- diamond cubic Si in Fd-3m, Ni on Si's site, charge -2, spin 1, about C3v symmetry, nucleus: Si with 4 Si at 2.33 to 2.36 Å, 3.75 Å from the atom with the most spin, mean of 3 alike: HSE06 (remark: the isotropic part lacks core polarization) ²⁹Si HFC Axx (principal value of smallest magnitude) -8.91 MHz, ²⁹Si principal hyperfine coupling constant (intermediate in magnitude) -8.99 MHz, largest-magnitude principal component of A(²⁹Si) -13.3 MHz